(101)-oriented α-cristobalite SiO$_{2}$ with a single-silanol surface concentration of 4.9 × 10¹⁴ cm⁻², N atom (in a molecule with no bond to the surface; bonded to 2 C and Si; accepting an H bond from O) of intact adsorbed trimethyl(pyrrolidino)silane, coverage 0.61 per nm² / HSE06 ΔSCF on r2SCAN+rVV10 geometries (remark: not checked against measurements) / core-level N 1s binding-energy shift (relative to N bonded to 2 C and Si in gaseous SiMe3(NC4H8)): 0.80 eV
β-Si3N4 [P63/m], B on Si's site next to interstitial H, charge 0, atom: N with 3 Si at 1.75 Å, 2.0 Å from the defect / HSE06 ΔSCF on r2SCAN geometries (remark: such values missed their lab check) / N 1s binding energy shift with respect to the corresponding site in the pristine bulk: 0.19 eV / N 1s core-level binding energy shift relative to the average over N sites in the perfect crystal: -0.11 eV